DFT results

trigonal GaAl₂As₃ [P3m1], +2% equibiaxial strain in (112̄0), other strain components zero
functional: r²SCAN
average nearest-neighbor distance: 2.481 Å
d_min(Ga–first shell): 2.483 Å
longest Ga bond length in the first coordination shell: 2.503 Å

orthorhombic ZnSnPAs [I2₁2₁2₁], +2% equibiaxial strain in (001), other strain components zero
functional: PBE
average nearest-neighbor distance: 2.505 Å
d_min(As–first shell): 2.530 Å
longest As bond length in the first coordination shell: 2.665 Å

orthorhombic La₂Ag₃Pd₃Al₄ [Amm2], -2.4% equibiaxial strain in (100), other strain components zero
functional: PBE
average nearest-neighbor distance: 2.714 Å
d_min(La–first shell): 2.994 Å
longest La bond length in the first coordination shell: 3.618 Å

monoclinic SnGeSi₈C₁₀ [Pm], [001]–[010] shear strain: +1.8%
functional: PBEsol
average nearest-neighbor distance: 1.897 Å
d_min(C–first shell): 1.852 Å
longest C bond length in the first coordination shell: 2.136 Å

hexagonal Hf₃P₂S₃ [P6̄2m], +3.6% uniaxial deformation along [112̄0], cell otherwise fixed
functional: PBEsol
average nearest-neighbor distance: 2.555 Å
d_min(P–first shell): 2.781 Å
longest P bond length in the first coordination shell: 2.831 Å

monoclinic SnSi₃O₈ [P2/m], [010]–[100] shear strain: +1.8%
functional: PBEsol
average nearest-neighbor distance: 1.810 Å
d_min(Sn–first shell): 1.983 Å
longest Sn bond length in the first coordination shell: 2.078 Å

tsumoite (bismuth monotelluride), +2.4% equibiaxial strain in (0001), other strain components zero
functional: PBE+D3(BJ)
average nearest-neighbor distance: 3.135 Å
d_min(Te–first shell): 3.105 Å
longest Te bond length in the first coordination shell: 3.293 Å

TiWO5 [Pmn21], +2% uniaxial strain along [010], other dimensions held
functional: PBE
average nearest-neighbor distance: 1.802 Å
d_min(O–first shell): 1.677 Å
longest O bond length in the first coordination shell: 2.013 Å